DFT results

Q: What does r2SCAN and r2SCAN+rVV10 give for ZnIn2TeSe3 (space group No. 1) (remark: signs depend on the cell's orientation)?
A: The bare electronic contribution to r63 is 3.80 pm/V, the bare electronic contribution to r52 is 3.84 pm/V, the bare electronic contribution to r41 is 3.82 pm/V, the bare electronic contribution to r13 is 0.40 pm/V, the bare electronic contribution to r43 is 0.39 pm/V and the bare electronic contribution to r22 is 0.36 pm/V.

Q: What does DFT (r2SCAN) give for InS (space group No. 58)?
A: The temperature derivative of the valence band maximum energy at 300 K without thermal expansion is 0.21 meV/K, the VBM ZPR (fixed lattice) is 41 meV and the electron–phonon renormalisation of the valence band maximum at 300 K with fixed lattice parameters is 85 meV.